Calculated properties

| Compound | System | Method | Remark | Result |
|---|---|---|---|---|
| α-cristobalite SiO2(101) with 4.9 NH2 per nm² | band of the skeletal bend at N bonded to two C and Hf (mixed with the skeletal bend at Hf bonded to five N; the lower in wavenumber of 2 such; one mode per cell) at the reacting site after the step N-H* + Hf(NEtMe)4 → N-Hf(NEtMe)3* + HNEtMe, 1.6 nm² cell | rev-vdW-DF2 | not checked against measurements; one of several forms of this termination; the product may have lower forms; less sure, as it couples to atoms that were held | IR intensity per cell from the dynamic dipole normal to the surface 8.2 km/mol |
| clean p(2×2)-reconstructed Si(100) surface with asymmetric dimers | band of the rock of CH3 bonded to N (mixed with the rock of CH3 bonded to C; rock of CH2 bonded to C and N; the higher in wavenumber of 2 such; 3 modes per cell) at the reacting site after the step Hf(NEtMe)4 → Hf(NEtMe)3* + NEtMe*, computational cell 1.2 nm² in area | GGA-PBEsol | not checked against measurements; the product may have lower forms; rough, from few k-points | infrared intensity per cell, sum of the two in-plane polarizations 42 km/mol |
| β-Si3N4(0001) with 6.0 NH2 and 6.0 NH per nm² | band of the bend of NH bonded to two Si (mixed with the wag of NH2 bonded to Si; the lower in wavenumber of 2 such; 9 modes per cell), 1.5 nm² cell | rev-vdW-DF2 | not checked against measurements | IR intensity per cell from the dynamic dipole normal to the surface 0.0 km/mol |